Calculated properties

Ba2ZnRuO6 (Fm-3m), 99Ru Mössbauer spectrum by r2SCAN → Ru Mössbauer isomer shift with respect to ruthenium metal 0.23 mm/s, signed quadrupole coupling constant (QCC) of Ru 0.00 mm/s
Cr₃Mn₃P₂ (#5) by r2SCAN → C11 180 GPa, C12 7.7 GPa, C13 40.3 GPa, C22 132 GPa, C23 41.8 GPa, C33 195 GPa
C₁₃H₁₀F₂N₂O₃ (#2) by r2SCAN+SOC → spin-splitting energy ΔE (VB) 0.00 meV, linear spin-splitting coefficient for holes 0.00 eV Å, conduction band spin-splitting energy 0.00 meV, spin-splitting parameter α of the conduction band 0.00 eV Å
Mg₄VN₄ (#2) by r2SCAN → C44 60.9 GPa, C55 74.5 GPa, C66 76.0 GPa, C14 2.1 GPa, C15 -8.3 GPa, C16 -12.3 GPa
Li₂SrNpSe₄ (#10) by HSE06 → calculated energy band gap 1.8 eV
LaRu2IrB2 (Cmmm) by r2SCAN → wavelength of the reflectance dip 480 nm, reflectance R(λ_dip) 42 %
Gd₄C₂Cl₃ (#62), 155Gd Mössbauer resonance by r2SCAN → site-averaged isomer shift δ_IS (rel. to SmPd₃ source) 0.42 mm/s
Li₇FeN₄ (#11) by r2SCAN → average Bader volume per Li atom 3.0 Å^3, average Bader volume per Fe atom 9.1 Å^3, average Bader volume per N atom 19.3 Å^3
FrTlTe2 (I4/mcm) by r2SCAN+SOC → spin-splitting energy ΔE (VB) 0.00 meV, linear spin-splitting coefficient for holes 0.00 eV Å, conduction band spin-splitting energy 0.00 meV, spin-splitting parameter α of the conduction band 0.00 eV Å
NiIr₂Zn₃ (#65) by r2SCAN → orbital-resolved DOS at E_F for Ni 3d (eV⁻¹ per Ni atom) 0.63, orbital-resolved DOS at E_F for Ir 5d (eV⁻¹ per Ir atom) 0.57, orbital-resolved DOS at E_F for Zn 3d (eV⁻¹ per Zn atom) 0.022
Ni₂As₂O₇ (#1) by r2SCAN+U → largest sphere-integrated spin magnetic moment 1.73 μ_B
CsSrSmBr₆ (#163) by r2SCAN+rVV10 → NN Sm–Br separation 2.86 Å, NN Sr–Br separation 3.03 Å, NN Cs–Br separation 3.56 Å
La₅In₂Ga (#55) by r2SCAN → plasma energy ħω_p 1.85 eV, root-mean-square Fermi velocity 2.52 ×10⁵ m/s, bulk resistivity × electron mean free path 38.7 ×10⁻¹⁶ Ω m², ħω_p,min 1.47 eV, largest principal value of ω_p 2.25 eV, best-axis ρλ 27.6 ×10⁻¹⁶ Ω m²
Cs3Ga2F9 (P63/mmc) by r2SCAN → DOS effective mass m_d* of the conduction band 0.53 m0, effective density of states at the conduction band edge at 300 K 9.7e+18 cm^-3, energy difference between the first and second conduction bands 0.56 eV, effective mass of holes 15 m0, hole DOS mass m_dh 22 m0, N_v at 300 K 2.6e+21 cm^-3
AgInSnSe3 (Cmcm) by r2SCAN+rVV10 shifted to the HSE06 gap → zero-frequency electronic refractive index 3.48, ε_inf 12.1, RI at 589 nm 4.78, double refraction at long wavelengths 0.196, birefringence at a wavelength of 589 nm 0.190, E_onset (direct absorption, α = 1/μm) 1.61 eV
Rb₃NpBr₆ (#14) by r2SCAN+U → net magnetization 0.4 μB/atom
Pb2MnReO6 (I4mm) by r2SCAN+U → bulk elastic modulus 75 GPa
Cs₂RaBr₄ (#122) by r2SCAN+rVV10 shifted to the HSE06 gap → E_onset (direct absorption, α = 1/μm) 5.41 eV, calculated offset of the absorption onset above the band gap 0.10 eV, E_onset (direct absorption, α = 10/μm) 6.26 eV, α_dir(589 nm) 0.00 per μm, ideal solar conversion efficiency of a 0.5 micron thick PV cell without phonon-assisted absorption 0.0 %
Co2PdS4 (Fd-3m) by r2SCAN → NN Co–S separation 2.25 Å, NN Pd–S separation 2.32 Å
Zr5Al2Sb (I4/mcm) by r2SCAN → 4d-projected electron count per Zr site in the occupied bands 3.1, barycentre of the filled part of the Zr 4d band referenced to the Fermi energy -1.31 eV, 3p-projected electron count per Al site in the occupied bands 2.3, barycentre of the filled part of the Al 3p band referenced to the Fermi energy -1.88 eV, 5s-projected electron count per Sb site in the occupied bands 1.4, barycentre of the filled part of the Sb 5s band referenced to the Fermi energy -10.15 eV
ZrRhAu₂ (#119) by r2SCAN → plasma energy ħω_p 4.38 eV, root-mean-square Fermi velocity 6.19 ×10⁵ m/s, bulk resistivity × electron mean free path 16.5 ×10⁻¹⁶ Ω m², ħω_p,min 4.10 eV, largest principal value of ω_p 4.88 eV, best-axis ρλ 13.1 ×10⁻¹⁶ Ω m²
LaPI (#12) by r2SCAN+rVV10 → E above hull 70 meV/atom, cohesive energy E_c 4.63 eV/atom, calculated density 4.66 g/cc, formation energy with SOC -1.543 eV/atom
La6CuSe5 (C2/m) by r2SCAN+rVV10 → electric field gradient (EFG) V_zz at copper nuclei 0.65 ×10²¹ V/m², asymmetry parameter η of the Cu EFG tensor 0.97, unsigned quadrupole coupling constant (QCC) of Cu 3.43 MHz, maximum copper nuclear quadrupole resonance (NQR) frequency 1.97 MHz
Sc4PS3 (Cmmm) by r2SCAN → average Bader volume per Sc atom 10.7 Å^3, average Bader volume per P atom 26.2 Å^3, average Bader volume per S atom 25.1 Å^3